Q: What does SCAN+rVV10 give for C$_7$H$_7$NO$_3$S in P$\bar{1}$ (at 2 GPa)?
A: The computed E$_g$^dir is 1.863 eV.

Task: estimate the DFT-HSE06 result for NbW2Re4 in I4mm (remark: doubtful: it includes the strain energy of another functional's geometry).
Answer: formation enthalpy 0.0 eV/atom

Q: What does SevenNet-0 (machine-learned potential) give for Ag7Cu in C2/m?
A: The V/N is 17 A^3/atom.

Q: What does r2SCAN+D3(BJ) give for Sc2S3 in Fddd (at 1 GPa) (remark: doubtful)?
A: The electron effective mass m* is 0.44 mₑ.